HgGaAlS3Se (space group P1)
functional: DFT (PBEsol)
aggregate shear-wave velocity VS: 2.129 km s⁻¹
θD^el: 248.2 K

ordered PbSe0.75S0.25 (space group Pm-3m)
functional: DFT (PBEsol)
aggregate shear-wave velocity VS: 1.914 km s⁻¹
θD^el: 209.2 K

La2MnO2 (space group I4/mmm)
functional: r2SCAN meta-GGA
remark: not the ground state; doubtful: it relaxed to a cell whose proportions differ from the given one's by over 8%
aggregate shear-wave velocity VS: 2.300 km s⁻¹
θD^el: 261.5 K

CrAg5 (space group Cmmm)
functional: DFT (PBEsol)
aggregate shear-wave velocity VS: 1.952 km s⁻¹
θD^el: 256.8 K

VWIrNi (space group Pmmm)
functional: HSE06 hybrid DFT
aggregate shear-wave velocity VS: 3.069 km s⁻¹
θD^el: 431.9 K

trimanganese silicide (space group P6_3/mmc)
functional: DFT (PBEsol)
remark: not the ground state
aggregate shear-wave velocity VS: 2.945 km s⁻¹
θD^el: 444.4 K

Ga4PAs2Sb (space group I-4)
functional: DFT (PBEsol)
aggregate shear-wave velocity VS: 2.831 km s⁻¹
θD^el: 327.3 K

LuAgS2 (space group C2)
functional: DFT (PBEsol)
aggregate shear-wave velocity VS: 1.981 km s⁻¹
θD^el: 242.4 K

MgInGaHfO6 (space group R3)
functional: DFT (PBEsol)
aggregate shear-wave velocity VS: 3.194 km s⁻¹
θD^el: 474.8 K

Ga4AlInN2As4 (space group P1)
functional: PET-OMat-S (machine-learned potential)
aggregate shear-wave velocity VS: 2.868 km s⁻¹
θD^el: 350.8 K

Ca3MgC6 (space group Pm)
functional: DFT (PBEsol)
aggregate shear-wave velocity VS: 2.841 km s⁻¹
θD^el: 383.3 K

ordered Cs2Se0.5S2.5 (space group Cm)
functional: DFT (PBEsol)
aggregate shear-wave velocity VS: 1.374 km s⁻¹
θD^el: 141.7 K

Sc2YGaN4 (space group C2/m)
functional: HSE06 hybrid DFT
aggregate shear-wave velocity VS: 4.710 km s⁻¹
θD^el: 685.3 K

Be4SO3 (space group P-43m)
functional: SevenNet-l3i5+D3(BJ) (machine-learned potential)
aggregate shear-wave velocity VS: 6.004 km s⁻¹
θD^el: 988.2 K

zinc zirconate (space group Pnma)
functional: DFT (PBEsol)
aggregate shear-wave velocity VS: 3.643 km s⁻¹
θD^el: 539.9 K

ZrTa2Rh9 (space group P-3m1)
functional: PET-OMat-S (machine-learned potential)
aggregate shear-wave velocity VS: 3.289 km s⁻¹
θD^el: 441.8 K